Calculated properties

Compound	System	Functional	Remark	A$_{iso}$(⁵⁷Fe) [MHz]	Axial component T of the ⁵⁷Fe hyperfine tensor (A∥ = a$_{iso}$ + 2T) [MHz]
GaAs	Fe interstitial defect, charge +2, spin 2, about C3v symmetry, nucleus: Fe with 4 As at 2.48 to 2.61 Å and 6 Ga at 2.86 to 3.00 Å, part of the defect and with the most spin	PBEsol on HSE06 geometries	transition-metal guests' couplings missed their lab check; the orbital term is left out, and may be large	-9.15	-2.45
GaN	Sc on the Ga site adjacent to Fe on the Ga site, charge 0, spin 5/2, about C1 symmetry, nucleus: Fe with 4 N at 1.94 to 1.97 Å, part of the defect and with the most spin	PBEsol on HSE06 geometries	transition-metal guests' couplings missed their lab check; the orbital term is left out, and may be large	-11.3	0.15
β-Ga$_{2}$O$_{3}$	Fe on the Ga site, charge -1, spin 2, on the Ga site with 6 O at a mean 2.00 Å, about Cs symmetry, nucleus: Fe with 6 O at 2.01 to 2.22 Å, part of the defect and with the most spin	r2SCAN on HSE06 geometries	transition-metal guests' couplings missed their lab check; the orbital term is left out, and may be large	-18.9	4.89